With M06-SX, we obtain for FrBe2BO3F2 (R32) a computed band gap of 7.50 eV.
With TASK, we obtain for Mg2Al2S2Se3 (P-3m1) a computed smallest direct gap of 3.333 eV.
Calculations on Sn2GePb5 (Cmm2) with r²SCAN (remark: without LO-TO splitting) yield a highest phonon wavenumber at q = 0 (without LO–TO splitting) of 185 cm^-1.
With r²SCAN, we obtain for Ba2CuIrGe6 (Amm2) (remark: without LO-TO splitting) a highest phonon wavenumber at q = 0 (without LO–TO splitting) of 225 cm^-1.
With PET-OMat-S (machine-learned potential), we obtain for Al6Nb3Ni2W (R3m, no. 160) a shear modulus (VRH average) of 107.4 GPa, a polycrystalline Young's modulus (Hill) of 262.8 GPa, an ω_max(Γ) of the simulation cell of 530.7 cm^-1, a ΔH_mix relative to W2NiAl3 (R-3m) and Nb2NiAl3 (R-3m) of -5.765 meV atom⁻¹, a Poisson's ratio (Voigt–Reuss–Hill average) of 0.223 and a speed of sound (longitudinal, polycrystalline) of 6.577 km s⁻¹.
With rev-vdW-DF2, we obtain for CrHfPt4 (Pmmm, no. 47) (constrained to the HfMoPt4 lattice) a magnetic moment per atom of 0.35 μB/atom.
With LAK, we obtain for N3Nb4Ti2 (Cm, no. 8) a DOS within ~0.2 eV of E_F of 0.329 states/eV per atom.
Calculations on BaO6RhSb (P312, no. 149) with r²SCAN yield a largest local magnetic moment (spin contribution) of 0.998 Bohr magnetons.